Simulation summary

low-density a-InGaZnO4 (ρ = 4.75 g/cm³), In atom (neighbours O at 2.09, 2.11, 2.14, 2.14 and 2.29 Å; nearest metal Ga at 3.08 Å; 3.05 Å from the defect) at an O vacancy with two H 3.0 Å away (charge +1; as H2; the missing O was bonded to 1 Ga and 2 Zn; the metals nearest to the vacant site are Ga at 1.8 Å, Zn at 2.6 Å, Zn at 2.8 Å, In at 3.1 Å and Ga at 3.7 Å); DFT-r2SCAN (remark: a learned potential made the glass; the structure isn't a minimum in HSE06; this form is never the stable one in HSE06); net s spin on the atom (in its PAW sphere): -0.001 electrons; net p spin on the atom (in its PAW sphere): -0.002 electrons; net d spin on the atom (in its PAW sphere): 0.001 electrons